First-principles data

NbNiPt5 (No. 123) | r2SCAN meta-GGA | maximum ρλ over the transport axes: 12.3 ×10⁻¹⁶ Ω m² | spin polarization of the current: -24 %
Cu6AgSn (No. 187) | r2SCAN meta-GGA | maximum ρλ over the transport axes: 14.8 ×10⁻¹⁶ Ω m²